First-principles data

Ag3BiCd2O6 (space group #12), -1% biaxial strain in the (010) plane
functional: LDA
computed band gap Eg: 0.00 eV